{"formula": "Sn3Li8Na4P", "sg": "Pm-3m, No. 221", "xc": "DFT-r2SCAN", "polarization contrast in reflectance at 633 nm [points]": 0, "avg. imaginary dielectric constant from band-to-band transitions (800–2500 nm)": 14.6, "average 700–1350 nm optical absorption per particle volume for a small spherical nanoparticle in water [μm² per μm³]": 24.6, "average 400–700 nm optical absorption per particle volume for a small spherical nanoparticle in water [μm² per μm³]": 9.2}
{"formula": "Y5Si3N9", "sg": "Cmce", "xc": "DFT-HSE06", "calculated E_g (direct) [eV]": 3.04, "calculated E_g (with SOC) [eV]": 3.02}
{"formula": "Al2MgS4", "sg": "Cmcm, No. 63", "xc": "DFT-r2SCAN", "bulk modulus B [GPa]": 35}
{"formula": "AgCuHgGeTe4", "sg": "I-4", "case": "(101) surface, another cut", "xc": "r2SCAN+rVV10", "surface energy γ [J/m^2]": 0.50}